Task: estimate the DFT-HSE06 result for a phosphorus substitutional on sulfur (PS) in Ge4SeS3 [P-1, no. 2] (ordered alloy, Wyckoff position 2i, coordinated by 3 Ge at an average distance of 2.44 Å).
Answer: shortest P–Se separation, defect charge +1 2.32 angstrom, off-center distance of the P dopant, charge state +1 0.68 angstrom, shortest P–Ge separation, defect charge 0 2.41 angstrom, off-center distance of the P dopant, charge state 0 0.15 angstrom, shortest P–Ge separation, defect charge -1 2.43 angstrom and off-center distance of the P dopant, charge state -1 0.15 angstrom

Q: What does DFT-r2SCAN give for a phosphorus substitutional on selenium (PSe) in MgZn3Se4 [P-43m, no. 215] (alloy with ordered site occupancies)?
A: The shortest P–Se separation, defect charge +2 is 2.30 angstrom, the off-center distance of the P dopant, charge state +2 is 1.11 angstrom, the shortest P–Zn separation, defect charge +1 is 2.33 angstrom, the off-center distance of the P dopant, charge state +1 is 0.87 angstrom, the shortest P–Zn separation, defect charge 0 is 2.33 angstrom and the off-center distance of the P dopant, charge state 0 is 0.14 angstrom.